Calculated properties

P-3m1 CaMg2As2 (0001) grown on R-3m CdCl2 (0001) was studied in r2SCAN+rVV10 with HSE06 band edges, where its valence offset (film less substrate) equals 4.60 eV and its conduction offset (film less substrate) equals 1.58 eV.

Within r2SCAN+rVV10, the I4/mcm CuAl2 (110)/Fm-3m ZrN (100) interface is found to have a work of separation of 1.77 J/m², a shortest distance across of 2.01 Å and a contact potential of 2.16 eV.

Sn4GeTe4Se (space group R3m) was studied in HSE06 with spin-orbit coupling where it matters, over all directions, where its mean electron mass equals 0.17 electron masses.

a-ZrO2 with an AuBi metal gate was studied in r2SCAN (remark: a learned potential made the glass; this method failed a lab check: effective work function on HfO₂), where its effective work function equals 4.36 eV.

P6/mmm SrPd5(10-10) on Pnma NiSi(001) was studied in r2SCAN+rVV10, where its work of separation equals 4.23 J/m², its shortest distance across equals 2.26 Å and its contact potential equals 0.731 eV.

Within r2SCAN+rVV10, the I4/mcm Mo5Ge3 (110)/Pnma SrH2 (100) interface (remark: this method failed a lab check: work of separation) is found to have a work of separation of 1.85 J/m².

a Sc3Si5 contact on GaP (110) was studied in r2SCAN with HSE06 band edges (remark: this method failed a lab check: a barrier's change between two contacts on one III–V crystal; this method failed a lab check: a barrier's change between two nitrides or other such compounds on Si or Ge), where its electron barrier equals 0.985 eV and its hole barrier equals 1.25 eV.

CdI2 on Mo0.75W0.25Te2 was studied in r2SCAN+rVV10 with HSE06 band edges, where its electron barrier from the lower sheet into the upper equals 0.107 eV.

Fm-3m YN (100) grown on Fm-3m MgO (100) was studied in r2SCAN+rVV10 with HSE06 band edges, where its valence offset (film less substrate) equals 3.17 eV and its conduction offset (film less substrate) equals -2.46 eV.

SrS3 (space group Aea2) was studied in r2SCAN, where its volume equals 25 Å³ per atom.

Within r2SCAN+rVV10 with HSE06 band edges, the Fm-3m NbN (100)/Amm2 KNbO3 (010) interface (remark: this method failed a lab check: a barrier's change between two metals on one substrate) is found to have an electron barrier of -0.205 eV and a hole barrier of 3.50 eV.

the Pnnm FeP2 (101)/Fm-3m NaCl (100) interface was studied in r2SCAN+rVV10, where its work of separation equals 0.299 J/m², its shortest distance across equals 3.17 Å and its interface dipole equals 0.527 eV.

a bilayer with MoxW1−xTe2 (x = 0.25) on top of PtSeTe was studied in r2SCAN+rVV10, where its binding energy equals 15.7 meV/Å², its spacing equals 3.89 Å and its interface dipole equals -0.0797 eV.

Within HSE06 + SOC, the junction between GaAs and AlxGa1−xAs (x = 0.1875) (substrate: GaAs(001)) is found to have an electron barrier from the first layer into the second of 0.119 eV, a hole barrier from the first layer into the second of 0.111 eV, a calculated first layer's gap of 1.30 eV and a calculated second layer's gap of 1.53 eV.

Within r2SCAN+rVV10 with HSE06 band edges, F-43m AlP (100) grown on R-3m KLaO2 (10-14), coincidence cell 2 is found to have a valence offset (film less substrate) of 2.45 eV and a conduction offset (film less substrate) of -0.411 eV.

Within r2SCAN+rVV10 with HSE06 band edges, Pm-3m SrTiO3(100) on Fm-3m CaO(100) is found to have a valence offset (film less substrate) of 0.350 eV and a conduction offset (film less substrate) of -1.63 eV.